Calculated properties

LiAgScAlSe4 [#82]
functional: r2SCANh
enthalpy of mixing ΔH_mix from the I-4 end members LiAgAl2Se4 and LiAgSc2Se4: 3.650 meV/atom